Al1 Cu1 Nb1 Ni1 (P-6m2)
functional: SevenNet-l3i5 (machine-learned potential)
lowest zone-center optical phonon frequency (negative if imaginary): 93.26 cm⁻¹